Simulation summary

Formula & Space group & Method & Colour CIELAB (L*) & Colour CIELAB (a*) & Colour CIELAB (b*) & Colour CIELAB (C*) \\
\hline
Rh12Si5 & I4/m, no. 87 & r²SCAN & 81 & 0.00 & 6 & 6 \\
BaTi8S16 & P-3m1 & r²SCAN+rVV10 & 67 & -6 & 18 & 19 \\